Compound & Symmetry & System & Method & Phonon frequency at which cumulative κ_lat reaches 50% of the total [cm^-1] & Phonon frequency at which cumulative κ_lat reaches 90% of the total [cm^-1] \\
\hline
SbF5 & C2/c & at 300 K & r²SCAN+rVV10 & 59 & 279 \\